First-principles data

rutile SnO$_{2}$ in P4$_{2}$/mnm, no. 136, +3% biaxial strain in the (001) plane, other dimensions held
functional: PET-MAD-S 1.6 (machine-learned potential)
energy relative to the unstrained structure: 25.45 meV/atom
average in-plane stress (tensile positive): 10.29 GPa

hexagonal close-packed Ti, +0.8% biaxial strain in the (0001) plane
functional: PET-MAD-S 1.6 (machine-learned potential)
energy relative to the unstrained structure: 1.430 meV/atom
average in-plane stress (tensile positive): 1.635 GPa

B1 NaBr, +3% biaxial strain in the (111) plane, other dimensions held
functional: PBEsol+D3(BJ)
energy relative to the unstrained structure: 6.690 meV/atom
average in-plane stress (tensile positive): 1.493 GPa

trigonal ZrSiC$_{2}$ in P3m1, no. 156, -4.5% biaxial strain in the (0001) plane, other dimensions held
functional: MACE-MPA-0 (machine-learned potential)
energy relative to the unstrained structure: 58.91 meV/atom
average in-plane stress (tensile positive): -17.93 GPa

rutile GeO$_{2}$ in P4$_{2}$/mnm, no. 136, -3.6% biaxial strain in the (001) plane
functional: rigid-ion Morse (force field)
energy relative to the unstrained structure: 42.95 meV/atom
average in-plane stress (tensile positive): -21.62 GPa

rhombohedral NaNCO in R3m, no. 160, -1% biaxial strain in the (11-20) plane
functional: vdW-DF
energy relative to the unstrained structure: 0.639 meV/atom
average in-plane stress (tensile positive): -0.703 GPa

SiGe in P-6m2, -3.6% biaxial strain in the (10-10) plane
functional: Tersoff (force field)
energy relative to the unstrained structure: 34.12 meV/atom
average in-plane stress (tensile positive): -7.430 GPa

trigonal Ga$_{2}$AlN$_{3}$ in P3m1, no. 156, +1% biaxial strain in the (0001) plane
functional: MACE-MPA-0+D3(BJ) (machine-learned potential)
energy relative to the unstrained structure: 2.831 meV/atom
average in-plane stress (tensile positive): 4.018 GPa